First-principles data

Formula  Space group  Functional  Result
monoclinic ordered MgZr₀.₅Ti₁.₅O₅  Cm  HSE06  mean distance from Ti to its 6 nearest neighbours 1.979 Å; mean distance from Zr to its 6 nearest neighbours 2.076 Å
orthorhombic Ca₄O₈SiTi  Cmmm  HSE06  mean distance from Ti to its 6 nearest neighbours 1.925 Å
orthorhombic Nb₂O₈TiV  Immm  r2SCAN  mean distance from Ti to its 6 nearest neighbours 1.976 Å